CePd2Al (Pnma): theory against experiment

Band gap: calculated: r2SCAN meta-GGA 0.00 eV | measured: 0 eV (YPd2Si type, a metal, no gap)